{"compound": "Sn2AsSe", "space_group": "R-3m", "system": "cell parameters taken from Sn2AsTe", "method": "PBEsol", "density of states within about 0.2 eV of the Fermi level [states/eV per atom]": 0.621, "mean Fermi velocity [10⁵ m/s]": 6.282, "Drude plasma energy (mean over directions) [eV]": 5.821, "Drude plasma energy (in the basal plane) [eV]": 5.985, "Drude plasma energy (along c) [eV]": 5.477, "resistivity times mean free path, ρλ (mean over directions) [10⁻¹⁶ Ω m²]": 11.02}
{"compound": "Hf3RuCd2", "space_group": "P4/mmm", "method": "LDA", "density of states within about 0.2 eV of the Fermi level [states/eV per atom]": 0.737}
{"compound": "Ba2SrCaCu", "space_group": "P4/mmm", "system": "cell parameters taken from Ba2SrCaAg", "method": "HISS+SOC", "density of states within about 0.2 eV of the Fermi level [states/eV per atom]": 0.985}
{"compound": "MgCuIn", "space_group": "F-43m", "method": "PBEsol", "density of states within about 0.2 eV of the Fermi level [states/eV per atom]": 0.393, "mean Fermi velocity [10⁵ m/s]": 10.79, "shear modulus (Hill average) [GPa]": 26.96, "Young's modulus (Hill average) [GPa]": 71.01, "elastic constant C11 [GPa]": 105.2, "elastic constant C12 [GPa]": 44.40}